Computed values

compound & system & theory & remark & C_Q(¹⁷O) [MHz] & quadrupolar asymmetry \\
\hline
amorphous InGaZnO4 of low density (5.53 g/cm³) & O atom (bonded to 2 In and 1 Ga; 2.63 Å from the defect) at interstitial H (charge -1; as a hydroxyl; nearest metals Zn at 2.4 Å, Zn at 2.5 Å, Zn at 2.6 Å, In at 3.3 Å and Ga at 3.4 Å) & DFT (r2SCAN) & such values missed their lab check; a learned potential made the glass; it may ionize in a larger cell; metals trap two of the electrons, and in HSE06 such forms are almost never as stable as charge +1; includes a lasting rearrangement of the glass & 4.88 & 0.56 \\